Compound & Symmetry & System & Theory & Remark & E$_{f}$ [eV] \\
\hline
TiCoAl4 & Amm2 & neutral C interstitial, 36-atom cell, from the pure elements & vdW-DF2 & doubtful: it includes the strain energy of another functional's geometry & 1.57 \\
Mg2Cd3Zn3S8 & Pm & neutral Cd vacancy (site 1 of 3), 32-atom cell, from the pure elements & DFT-HSE06 & doubtful: it includes the strain energy of another functional's geometry & 4.88 \\
HfTaNbC3 & P4mm & neutral Hf vacancy (site 1 of 2), 48-atom cell, from the pure elements & PET-OMat-S (machine-learned potential) & - & 6.61 \\
CdHgSe$_{2}$ & I$\bar{4}$2d, tetragonal & neutral missing mercury atom ($\mathrm{V_{Hg}}$), 32-atom supercell, elemental reference states & r²SCAN+SOC & doubtful: it includes the strain energy of another functional's geometry & 2.50 \\
CaLaNi$_{4}$In$_{2}$ & Pmm2, orthorhombic & neutral missing lanthanum atom ($\mathrm{V_{La}}$), 32-atom supercell, elemental reference states & DFT (LDA) & doubtful: it includes the strain energy of another functional's geometry & 3.62 \\
NbSn$_{5}$ & Pmma, orthorhombic & neutral oxygen interstitial ($\mathrm{O_{i}}$), 24-atom host supercell, Sn-rich regime & DFT-HSE06 & doubtful: it includes the strain energy of another functional's geometry & -1.59 \\
In$_{6}$N$_{5}$As & Cm, monoclinic & neutral missing indium atom ($\mathrm{V_{In}}$) (site 1 of 4), 36-atom supercell, elemental reference states & DFT-PBEsol & - & 2.23 \\
Rb4Au2O & C2/m & neutral Rb vacancy (16-fold site), 35-atom cell, from the pure elements & r²SCAN+D3(BJ)-ATM & doubtful: it includes the strain energy of another functional's geometry & 2.22 \\
HfRhPtZn & I$\bar{4}$m2, tetragonal & neutral missing zinc atom ($\mathrm{V_{Zn}}$), 32-atom supercell, elemental reference states & r²SCAN+SOC & doubtful: it includes the strain energy of another functional's geometry & 1.84 \\
Hf$_{3}$Cu$_{2}$Zn$_{9}$ & C2/m, monoclinic & neutral oxygen interstitial ($\mathrm{O_{i}}$), 28-atom supercell, elemental reference states & DFT-r2SCAN & doubtful & -3.22 \\
Ge$_{3}$Si$_{2}$ & I$\bar{4}$m2, tetragonal & neutral missing silicon atom ($\mathrm{V_{Si}}$) (site 2 of 2), 30-atom host supercell, Si-rich regime & DFT (LDA) & doubtful: it includes the strain energy of another functional's geometry & 2.98 \\
NbMo2Si6 & C222 & neutral Si vacancy (next to 4 Mo, 1 Nb and 5 Si), 36-atom cell, from the pure elements & DFT-HSE06 & doubtful: it includes the strain energy of another functional's geometry & 2.11 \\
HfIrGe & P6$_{3}$mc, hexagonal & neutral hafnium-on-germanium antisite defect ($\mathrm{Hf_{Ge}}$), 36-atom supercell, elemental reference states & BEEF-vdW & doubtful: it includes the strain energy of another functional's geometry & 0.83 \\
Y$_{3}$CuAl$_{3}$Ge$_{2}$ & P31m, trigonal & neutral missing yttrium atom ($\mathrm{V_{Y}}$), 27-atom supercell, elemental reference states & vdW-DF-cx & doubtful: it includes the strain energy of another functional's geometry & 3.27 \\
Ti5InGa2 & I4/mcm & neutral In-on-Ti antisite (11-fold site), 32-atom cell, from the pure elements & DFT-HSE06 & doubtful: it includes the strain energy of another functional's geometry & 0.23 \\
Pt$_{4}$NiAu & P4/mmm, tetragonal & neutral missing platinum atom ($\mathrm{V_{Pt}}$) (next to 4 Ni and 8 Pt), 24-atom supercell, elemental reference states & DFT (LDA) & doubtful: it includes the strain energy of another functional's geometry & 1.79 \\
Mo$_{15}$Co & Pm$\bar{3}$m, cubic & neutral cobalt-on-molybdenum antisite defect ($\mathrm{Co_{Mo}}$) (site 1 of 4), 32-atom host supercell, Mo-rich regime & MACE-MPA-0 (machine-learned potential) & - & -0.17 \\
Nb4CoAs & P4/mcc & neutral As-on-Nb antisite, 24-atom cell, from the pure elements & DFT-PBEsol & - & 0.26 \\
Cs$_{2}$SrPb$_{2}$Se$_{4}$ & C2/m, monoclinic & neutral cesium self-interstitial ($\mathrm{Cs_{i}}$), 27-atom supercell, elemental reference states & DFT-r2SCAN & doubtful & 0.56 \\
CrIr$_{5}$ & Amm2, orthorhombic & neutral chromium-on-iridium antisite defect ($\mathrm{Cr_{Ir}}$) (site 1 of 5), 36-atom host supercell, Cr-rich regime & DFT-PBEsol & - & -0.83 \\
CaLaIr & Pnma, orthorhombic & neutral missing iridium atom ($\mathrm{V_{Ir}}$), 24-atom supercell, elemental reference states & DFT-PBEsol & - & 1.65 \\
Hf2Nb2C3 & P-1 & neutral Hf interstitial, 35-atom cell, from the pure elements & DFT-PBEsol & - & 6.37 \\
Cs$_{2}$NiCl$_{5}$ & I4mm, tetragonal & neutral missing cesium atom ($\mathrm{V_{Cs}}$), 32-atom supercell, elemental reference states & optB86b-vdW & doubtful: it includes the strain energy of another functional's geometry & 5.26 \\
Ti$_{4}$GaC$_{2}$ & Cmcm, orthorhombic & neutral missing titanium atom ($\mathrm{V_{Ti}}$) (4-fold site), 42-atom supercell, elemental reference states & SevenNet-l3i5 (machine-learned potential) & - & 5.06 \\
AgCu$_{2}$Zn$_{3}$ & P4/mmm, tetragonal & neutral missing copper atom ($\mathrm{V_{Cu}}$), 24-atom supercell, elemental reference states & DFT-r2SCAN & - & 0.66 \\
In2TiO5 & Cmcm & neutral Ti interstitial, 32-atom cell, from the pure elements & DFT-HSE06 & - & -0.24 \\
La$_{10}$In$_{3}$Sb$_{3}$ & P$\bar{6}$2m, hexagonal & neutral antimony self-interstitial ($\mathrm{Sb_{i}}$), 32-atom supercell, elemental reference states & vdW-DF-C09 & doubtful: it includes the strain energy of another functional's geometry & -2.39 \\
ScPd$_{6}$Sb & P4/mmm, tetragonal & neutral oxygen interstitial ($\mathrm{O_{i}}$), 32-atom supercell, elemental reference states & DFT-HSE06 & doubtful: it includes the strain energy of another functional's geometry & 0.57 \\
Ca2Cu4ZnGe3 & P-4m2 & neutral C interstitial, 30-atom cell, from the pure elements & DFT (LDA) & doubtful: it includes the strain energy of another functional's geometry & 3.12 \\
Cs$_{3}$AgF$_{4}$ & Immm, orthorhombic & neutral missing cesium atom ($\mathrm{V_{Cs}}$) (6-fold site), 32-atom supercell, elemental reference states & DFT-r2SCAN & - & 4.01 \\
In4GaAs5 & Cm & neutral In vacancy (site 4 of 4), 30-atom cell, from the pure elements & DFT-HSE06 & doubtful: it includes the strain energy of another functional's geometry & 4.36 \\
Ta$_{2}$Mo$_{3}$ & R$\bar{3}$m, rhombohedral & neutral missing molybdenum atom ($\mathrm{V_{Mo}}$) (next to 4 Mo and 4 Ta), 35-atom host supercell, Ta-rich regime & WC & doubtful: it includes the strain energy of another functional's geometry & 4.05 \\